DFT results

At the DFT (PBEsol) level, Nb substituting for Sc (NbSc) in Cu₂PdSc₂ [P4/mbm] (1 in every 12 substituted) shows a mean density of states in a window of roughly ±0.4 eV centred on E_F of 0.775 states/eV per atom.
At the r2SCAN meta-GGA level, a neutral Au vacancy defect (VAu) in AuC₂SiTa₄ [P6̄m2] (32-atom supercell) shows a mean density of states in a window of roughly ±0.4 eV centred on E_F of 0.428 states/eV per atom.
According to r2SCAN meta-GGA, a neutral Sn vacancy defect (VSn) in BaMn₂Sn₂ [I4/mmm] (25-atom supercell) has a mean density of states in a window of roughly ±0.4 eV centred on E_F of 0.411 states/eV per atom, a cell spin magnetic moment of 0.043 μ_B and a largest atomic spin magnetic moment of 3.898 μ_B.
At the rMS-RPBEl level, MgPd₉Ti₂ [P4/mmm] shows a mean density of states in a window of roughly ±0.4 eV centred on E_F of 0.620 states/eV per atom.
According to r2SCAN+SOC, a neutral Ru vacancy (next to 6 Ru, 1 Sb and 7 Ti) in Ti5Ru6Sb [Immm] (24-atom cell) (remark: doubtful: the average over energy may be far from the value at the Fermi level itself, and can even change the other way) has a mean density of states in a window of roughly ±0.4 eV centred on E_F of 0.226 states/eV per atom.
According to r2SCAN+SOC, Zn substituting for Si in β-ZrSi [Cmcm] (1 in 12) has a mean density of states in a window of roughly ±0.4 eV centred on E_F of 0.327 states/eV per atom.
At the r2SCAN meta-GGA level, neutral He at an interstitial site (Heᵢ) in FePd₆Zn₅ [C2/m] (24-atom supercell) shows a mean density of states in a window of roughly ±0.4 eV centred on E_F of 0.335 states/eV per atom, a spin polarization ratio near the Fermi energy of -29.67 %, a cell spin magnetic moment of 7.233 μ_B and a largest atomic spin magnetic moment of 3.351 μ_B.
At the DFT-LDA level, Ni12Sn3Bi [P4/mmm] shows a mean density of states in a window of roughly ±0.4 eV centred on E_F of 0.616 states/eV per atom.
According to HSE06 hybrid DFT, Hf₂₃O₆W [C2] has a mean density of states in a window of roughly ±0.4 eV centred on E_F of 0.417 states/eV per atom.
At the DFT-LDA level, C₇Nb₂W₅ [P6̄m2] shows a mean density of states in a window of roughly ±0.4 eV centred on E_F of 0.343 states/eV per atom.
At the rev-vdW-DF2 level, Hf substituting for Zr (Hf_Zr) in MnV₃Zr₂ [R3̄m] (1 in every 8 substituted) shows a mean density of states in a window of roughly ±0.4 eV centred on E_F of 1.133 states/eV per atom.
At the HSE06 hybrid DFT level, a neutral Mo vacancy defect (VMo) (site 1 of 3) in Mo₂N₃Ta [P3̄1m] (36-atom supercell) (remark: doubtful: the average over energy may be far from the value at the Fermi level itself, and can even change the other way) shows a mean density of states in a window of roughly ±0.4 eV centred on E_F of 0.272 states/eV per atom.
At the DFT-LDA level, a neutral native Pt interstitial (Ptᵢ) in O₆Pt₂Sr [P3̄1m] (27-atom supercell) shows a mean density of states in a window of roughly ±0.4 eV centred on E_F of 0.473 states/eV per atom.
According to r2SCAN meta-GGA, As substituting for P (AsP) (site 1 of 3) in Co₁₂P₇Y₂ [P6̄] (1 in every 14 substituted) (remark: doubtful: the cells may differ in a second way, such as a distortion that only some of them made, so their differences needn't come from the stated change) has a mean density of states in a window of roughly ±0.4 eV centred on E_F of 0.464 states/eV per atom, a spin polarization ratio near the Fermi energy of 12.57 %, a cell spin magnetic moment of 12.4 μ_B and a largest atomic spin magnetic moment of 1.243 μ_B.
At the r2SCAN meta-GGA level, Au₂Pd₅Zn₂ [C2/m] shows a mean density of states in a window of roughly ±0.4 eV centred on E_F of 0.461 states/eV per atom.
According to r2SCAN meta-GGA, TaCo5Cu2 [I4/mmm] has a mean density of states in a window of roughly ±0.4 eV centred on E_F of 0.731 states/eV per atom, a spin polarization ratio near the Fermi energy of -46.68 % and a largest atomic spin magnetic moment of 1.690 μ_B.
At the r2SCAN meta-GGA level, a neutral Pt vacancy in Y2PtAl6Ge4 [R-3m] (52-atom cell) shows a mean density of states in a window of roughly ±0.4 eV centred on E_F of 0.233 states/eV per atom.
At the DFT (PBEsol) level, a neutral Cr vacancy defect (VCr) in Cr₂Ir [Fd3̄m] (24-atom supercell) shows a mean density of states in a window of roughly ±0.4 eV centred on E_F of 0.859 states/eV per atom.
According to DFT (PBEsol), As substituting for Ge (AsGe) in Cu₂GeS₃ [Imm2] (1 in every 5 substituted) has a mean density of states in a window of roughly ±0.4 eV centred on E_F of 0.274 states/eV per atom.
At the r2SCAN+rVV10 level, Au substituting for Pd in MnFe3PdNi [Pm] (1 in 6) shows a mean density of states in a window of roughly ±0.4 eV centred on E_F of 0.661 states/eV per atom and a spin polarization ratio near the Fermi energy of -59.31 %.
According to r2SCAN meta-GGA, Al substituting for Hf (AlHf) in HfSi₂ [C2/c] (1 in every 10 substituted) has a mean density of states in a window of roughly ±0.4 eV centred on E_F of 0.259 states/eV per atom.
At the HSE06 hybrid DFT level, Cd substituting for Mg (CdMg) in Mg₂SnTi [P4/mmm] (1 in every 16 substituted) shows a mean density of states in a window of roughly ±0.4 eV centred on E_F of 0.423 states/eV per atom.
At the rVV10 level, NbSSe [Cm] shows a mean density of states in a window of roughly ±0.4 eV centred on E_F of 0.746 states/eV per atom.
At the HISS level, Pd substituting for Pt (PdPt) (site 2 of 3) in Pt₅Zn [P4/mmm] (1 in every 20 substituted) shows a mean density of states in a window of roughly ±0.4 eV centred on E_F of 0.694 states/eV per atom.
At the DFT-LDA level, Sb substituting for Pd (SbPd) (10-fold site) in Pd₃S [Cmcm] (4.17% Sb doping) shows a mean density of states in a window of roughly ±0.4 eV centred on E_F of 0.572 states/eV per atom.
At the TM level, a neutral Ga vacancy defect (VGa) in AlGa₂Hf₂ [P4/mbm] (40-atom supercell) shows a mean density of states in a window of roughly ±0.4 eV centred on E_F of 0.473 states/eV per atom.
According to DFT (PBEsol), a neutral Ru vacancy in V2Ru [I4/mmm] (27-atom cell) has a mean density of states in a window of roughly ±0.4 eV centred on E_F of 0.870 states/eV per atom.
At the DFT (PBEsol) level, Pb substituting for In (next to 2 Sb and 4 Se) in In2SbSe [P4/mmm] (1 in 16) shows a mean density of states in a window of roughly ±0.4 eV centred on E_F of 0.331 states/eV per atom.
At the HSE06+D3(BJ) level, Br substituting for Te (BrTe) (site 3 of 3) in Te₃Zr [P2₁/m] (1 in every 24 substituted) (remark: doubtful) shows a mean density of states in a window of roughly ±0.4 eV centred on E_F of 0.199 states/eV per atom.
At the r2SCAN meta-GGA level, a neutral Zr-on-Zn antisite in HfZrMoZn [P4mm] (32-atom cell) shows a mean density of states in a window of roughly ±0.4 eV centred on E_F of 0.813 states/eV per atom.
According to DFT (PBEsol), AsRh₄Sn₃ [Pm] has a mean density of states in a window of roughly ±0.4 eV centred on E_F of 0.448 states/eV per atom.
According to DFT (PBEsol), Ir substituting for Pd (IrPd) in CsF₆Pd [R3̄m] (1 in every 8 substituted) has a mean density of states in a window of roughly ±0.4 eV centred on E_F of 0.757 states/eV per atom, a spin polarization ratio near the Fermi energy of -16.88 %, a cell spin magnetic moment of 3.331 μ_B and a largest atomic spin magnetic moment of 1.256 μ_B.